First-principles data

According to DFT (PBEsol), Zn3MgS3Te [P3m1] (under uniaxial strain of +3% in the [11-20] direction, other dimensions fixed) has a mean distance to the closest neighbouring atom of 2.390 Å, a minimum first-shell coordination distance d_min of Zn of 2.319 Å and a d_max from Zn to its first coordination shell of 2.641 Å.
At the DFT (PBEsol) level, α-quartz SiO2 [P3121] (remark: doubtful) shows a mean distance to the closest neighbouring atom of 1.617 Å and an average distance from the Si site to its 4 nearest neighbors of 1.618 Å.
At the DFT (PBEsol) level, SnZr2Pb3O9 [P4mm] shows a mean distance to the closest neighbouring atom of 2.138 Å, an a-axis length of 4.119 Å and an average distance from the Zr site to its 6 nearest neighbors of 2.088 Å.
At the DFT (PBEsol) level, MgHfTiO5 [Amm2] (-3% biaxial strain in the (100) plane, other dimensions held) shows a mean distance to the closest neighbouring atom of 1.911 Å, a minimum first-shell coordination distance d_min of Ti of 1.780 Å and a d_max from Ti to its first coordination shell of 2.112 Å.
As measured, Ni (Fm-3m) has a = 3.52 Å. At the DFT (PBEsol) level, Ni shows a mean distance to the closest neighbouring atom of 2.449 Å, an a-axis length of 3.464 Å and an average distance from the Ni site to its 12 nearest neighbors of 2.449 Å.
According to DFT (PBE), a nanosheet of FeCl3 (remark: not the ground state) has a mean distance to the closest neighbouring atom of 2.403 Å, a geometric thickness (center to center of the outermost atoms) of 2.762 Å, an a-axis length of 6.193 Å and an average distance from the Fe site to its 6 nearest neighbors of 2.403 Å.
According to DFT (PBE), Ba4RbSb3O [I4/mcm] (cell parameters taken from KBa4Sb3O) has a mean distance to the closest neighbouring atom of 2.876 Å and an average distance from the Rb site to its 4 nearest neighbors of 3.588 Å.
At the DFT (PBEsol) level, GeSi2N4 [P21/m] (-3% biaxial strain in the (001) plane, other dimensions held) shows a mean distance to the closest neighbouring atom of 1.725 Å, a minimum first-shell coordination distance d_min of Si of 1.708 Å and a d_max from Si to its first coordination shell of 1.721 Å.
At the DFT (PBEsol) level, ordered Ba0.5Sr0.5O [R-3m] (-3.6% biaxial (11-20) strain at constant perpendicular cell length) shows a mean distance to the closest neighbouring atom of 2.536 Å, a minimum first-shell coordination distance d_min of Ba of 2.635 Å and a d_max from Ba to its first coordination shell of 2.673 Å.
According to DFT (PBEsol), GeSi2O6 [C2] (cell parameters taken from TiSi2O6) has a mean distance to the closest neighbouring atom of 1.642 Å and an average distance from the Ge site to its 4 nearest neighbors of 1.747 Å.
According to DFT (PBEsol), ScInAl2N4 [P2/m] (+3.6% shear strain between [001] and [010]) has a mean distance to the closest neighbouring atom of 2.099 Å, a minimum first-shell coordination distance d_min of In of 2.240 Å and a d_max from In to its first coordination shell of 2.294 Å.
According to DFT (PBEsol), ordered PdGe0.5Si0.5 [P2_1] (cell parameters taken from Ni2GeSi) has a mean distance to the closest neighbouring atom of 2.406 Å and an average distance from the Pd site to its 13 nearest neighbors of 2.621 Å.